Calculated properties

magnesium tin nitride in I-42d was studied in r2SCAN, where its net magnetic moment μ equals 0.0 μB per atom.
ZrCuGe in P63/mmc was studied in r2SCAN, where its net magnetic moment μ equals 0.0 μB per atom.
Within vdW-DF-cx, AgBr in R-3m is found to have a net magnetic moment μ of 0.0 μB per atom.
Rb4Hg3Sn3F18 in P-3 was studied in r2SCAN+rVV10, where its net magnetic moment μ equals 0.0 μB per atom.
sodium azide in Pmmn was studied in HSE06, where its net magnetic moment μ equals 0.0 μB per atom.
RbAlS2 in C2/c was studied in HSE06, where its net magnetic moment μ equals 0.0 μB per atom.
Within r2SCAN, Ti3InB4 in P-6m2 is found to have a net magnetic moment μ of 0.0 μB per atom.
NaAuTe in P63/mmc was studied in r2SCAN+rVV10, where its net magnetic moment μ equals 0.0 μB per atom.
LiZn2BO4 in Pmn21 was studied in r2SCAN, where its net magnetic moment μ equals 0.0 μB per atom.
TlAlMo2O8 in P-3m1 was studied in PBEsol, where its net magnetic moment μ equals 0.0 μB per atom.
Au4HgPbSb2 in Pm was studied in r2SCAN, where its net magnetic moment μ equals 0.0 μB per atom.
Mg2Rh4PdB2As in P4/mbm was studied in r2SCAN, where its net magnetic moment μ equals 0.0 μB per atom.